DFT results

La3AgSiS7 (P63, no. 173) by PBE+D3(BJ) → electron effective mass 1.01 m₀